* an O vacancy with added H near the interface of amorphous Al2O3 on β-Ga2O3(-201), 3.3 Å into the β-Ga2O3 from interface 1: DFT (r2SCAN) (remark: one site in one model; not checked against measurements) binding energy (positive if bound) relative to interstitial H 4.3 Å into the β-Ga2O3 (Fermi level at mid-gap of β-Ga2O3) -0.09 eV, binding energy (positive if bound) relative to interstitial H 4.3 Å into the β-Ga2O3 (Fermi level at the CBM of β-Ga2O3) 1.15 eV